DFT results

Ho₂GeCl₂ in P3̄m1, #164
functional: hybrid DFT (HSE06)
theoretical density: 5.50 g/cc
E_hull (compound itself excluded from the hull): -10 meV atom⁻¹

ThGe₂ in Cmmm, #65
functional: DFT (r2SCAN)
theoretical density: 8.89 g/cc
E_hull (compound itself excluded from the hull): -51 meV atom⁻¹
cohesion energy: 5.23 eV/atom
N(E_F): 0.32 per eV per atom
experimental value: ThGe2 (ZrSi2 type, Cmcm): density = 8.64 g/cm³ (pycnometry)

ScZrPt6 in P4/mmm
functional: DFT (r2SCAN)
K_0: 230 GPa

MoRu₂ in C2/m, #12
functional: DFT (r2SCAN)
modulus of rigidity (G): 147 GPa
Young modulus: 380 GPa

Mg₂Cd₃TeS₄ in Cmc2₁, #36, temperature: 900, bands: hse06, carriers: electrons, doping: 19
functional: strained cells' stresses (r2SCAN)
longitudinal modulus M passed to AMSET: 78 GPa

(101) L10 CoPt surface in P4/mmm, #123
functional: DFT (r2SCAN)
workfunction: 5.1 eV

Ge₂Se₃ in R3̄m, #166
functional: r2SCAN+D4
theoretical density: 5.70 g/cc
E_hull (compound itself excluded from the hull): 85 meV atom⁻¹
N(E_F): 0.44 per eV per atom

PtAg₄ in R3̄m, #166
functional: r2SCAN, with independent particles
film extinction coefficient at 193 nm: 1.37
film n at 193 nm: 1.22